First-principles data

- gaseous SiH3I, name: iodosilane: B2GP-PLYP-D3(BJ)//ωB97X-D3(BJ) vertical ionization energy 9.72 eV, adiabatic IP 9.43 eV
- gaseous GaMe2(vinyl), name: dimethyl(vinyl)gallium: B2GP-PLYP-D3(BJ)//ωB97X-D3(BJ) (remark: not checked against measurements) vertical ionization energy 9.58 eV, adiabatic IP 8.58 eV
- gaseous SrMe2, name: dimethylstrontium: B2GP-PLYP-D3(BJ)//ωB97X-D3(BJ) (remark: not checked against measurements) vertical ionization energy 6.96 eV, adiabatic IP 6.55 eV, EA_vert 0.61 eV, adiabatic EA 0.70 eV, anion VDE 0.71 eV
- gaseous TiCl3I, name: trichloroiodotitanium: PBE0-D3(BJ)//ωB97X-D3(BJ) vertical ionization energy 10.01 eV
- gaseous Re(O)H, name: hydridooxorhenium: CCSD(T)//ωB97X-D3(BJ) (remark: not checked against measurements; a ground state's spin is unsure) vertical ionization energy 8.78 eV, adiabatic IP 8.49 eV, EA_vert 1.13 eV, adiabatic EA 1.30 eV
- gaseous SiEt(OMe)3, name: ethyltrimethoxysilane: r²SCAN-D4//ωB97X-D3(BJ) (remark: not checked against measurements) vertical ionization energy 9.15 eV, adiabatic IP 8.58 eV
- gaseous Cr(CO)2, name: dicarbonylchromium: ωB97M-V//ωB97X-D3(BJ) (remark: spin-contaminated) vertical ionization energy 5.69 eV, adiabatic IP 5.27 eV
- gaseous ZrCp(OH)3, name: (cyclopentadienyl)trihydroxozirconium: ωB97M-V//ωB97X-D3(BJ) (remark: not checked against measurements) vertical ionization energy 9.08 eV, adiabatic IP 8.21 eV
- gaseous SiCl2Br2, name: dibromodichlorosilane: ωB97M-V//ωB97X-D3(BJ) vertical ionization energy 10.94 eV, adiabatic IP 10.45 eV
- gaseous Hf(NMe2)(OH)2, name: (dimethylamido)dihydroxohafnium: CCSD(T)//ωB97X-D3(BJ) (remark: not checked against measurements) vertical ionization energy 6.12 eV, adiabatic IP 5.98 eV, EA_vert 0.38 eV, adiabatic EA 0.47 eV, anion VDE 0.91 eV
- gaseous TeMe(NHMe), name: methyl(methylamido)tellurium: ωB97M-V//ωB97X-D3(BJ) (remark: not checked against measurements) vertical ionization energy 7.98 eV, adiabatic IP 7.36 eV
- gaseous YCl2(NHMe), name: dichloro(methylamido)yttrium: B2GP-PLYP-D3(BJ)//ωB97X-D3(BJ) (remark: not checked against measurements) vertical ionization energy 9.09 eV, adiabatic IP 8.35 eV, EA_vert 0.83 eV, adiabatic EA 0.99 eV, anion VDE 1.17 eV
- gaseous Rh(PMe3), name: (trimethylphosphine)rhodium: B2GP-PLYP-D3(BJ)//ωB97X-D3(BJ) (remark: not checked against measurements) vertical ionization energy 6.45 eV, adiabatic IP 6.28 eV
- gaseous CHBrI, name: bromoiodomethyl radical: PBE0-D3(BJ)//ωB97X-D3(BJ) (remark: not checked against measurements) vertical ionization energy 8.08 eV, EA_vert 0.68 eV, adiabatic EA 1.66 eV, anion VDE 2.60 eV
- gaseous PdCl2(PMe3), name: dichloro(trimethylphosphine)palladium: PBE0-D3(BJ)//ωB97X-D3(BJ) (remark: not checked against measurements) vertical ionization energy 8.56 eV, adiabatic IP 8.38 eV, EA_vert 1.35 eV, adiabatic EA 1.91 eV, anion VDE 2.44 eV
- gaseous W(NH2), name: amidotungsten: r²SCAN-D4//ωB97X-D3(BJ) (remark: not checked against measurements; a ground state's spin is unsure) vertical ionization energy 6.49 eV, adiabatic IP 6.48 eV, EA_vert 0.61 eV, adiabatic EA 0.69 eV